First-principles data

Q: What does DFT (r2SCAN) give for CoMnSe2 (space group I-42d)?
A: The maximum on-site magnetic moment is 4.20 μB, the net magnetization is 0.25 T and the lowest energy among non-FM spin configurations, referenced to FM is -197 meV per magnetic atom.

Task: estimate the DFT (r2SCAN) result for Ba3Fe2O5F2 (space group I4/mmm).
Answer: ε_misfit on Fe(001) (best match with symmetry retained) 2.6 %, MCIA on the iron (001) substrate for mismatch up to 2% 140 Å², misfit strain ε on Fe(001) (optimal simple match with symmetry preserved) 2.6 % and epitaxial strain on Fe(001) (best simple match) 2.6 %

Task: estimate the r²SCAN+U+rVV10 result for MnCl (space group Pm-3m).
Answer: volume per atom 21.5 Å³ per atom

Q: What does DFT (r2SCAN) give for H2 O4 Si1 Sr1 (space group P4bm, no. 100)?
A: The magnetization M is 0.00 μ_B/atom.

Task: estimate the DFT (r2SCAN) result for O1 P1 Y1 Zn1 (space group R-3m, no. 166).
Answer: ρ 5.03 g/cm^3, energy above the lowest-energy combination of other phases 25 meV atom⁻¹ and cohesive energy of the solid 5.01 eV per atom

Task: estimate the DFT (r2SCAN) result for H1 Se1 Y1 (space group P4/nmm, no. 129).
Answer: volume per atom 16.9 Å³ per atom

Q: What does DFT (r2SCAN) give for Fe1 La1 Mn1 O6 (space group P312, no. 149)?
A: The volume per atom is 12.1 Å³ per atom.

Task: estimate the hybrid DFT (HSE06) result for C2 O6 Sr1 Zn1 (space group I-42d, no. 122).
Answer: calculated VBM–CBM gap 6.24 eV